Simulation summary

Task: estimate the r2SCAN meta-GGA result for Al3 Co1 Ni3 Pt1 (Amm2) (+1.5% equibiaxial strain in (010), other strain components zero).
Answer: mean distance to the nearest neighbour 2.480 Å, shortest distance from Al to its first shell of neighbours 2.440 Å and longest distance from Al to its first shell of neighbours 2.826 Å

Q: What does r2SCAN meta-GGA give for Mo2 S12 Y5 (C2/m)?
A: The volume is 22.8 Å³/atom.